Computed values

When a (0001) slab of Cu₃Sc₃Te₈ [R3̄m, rhombohedral] is calculated with r2SCAN meta-GGA, the surface energy σ is 0.16 J m-2.

When a (202̄1) slab of Hf₃OsCu₂ [P3̄m1, trigonal] is calculated with r2SCAN meta-GGA, the surface energy σ is 2.14 J m-2.

We ran r2SCAN meta-GGA on the (100) surface of MgHg3Te4 [P-43m] (remark: may be polar) and found that its surface energy σ is 0.92 J m-2.

We ran r2SCAN+rVV10 on a (001) slab of AgZn₂AlTe₄ [I4̄2m, tetragonal] and found that its surface energy σ is 0.48 J m-2.